Computed values

HSEsol gives the hydrogen-magnesium pair (H_i–Mg_Al) in θ-Al2O3 (C2/m) (in its lowest form at each charge) (remark: not checked against measurements) a relaxation volume (charge +1, Fermi level at the valence band top) of 7.6 Å³ and a relaxation volume (charge +1, Fermi level at the conduction band bottom) of 14.8 Å³.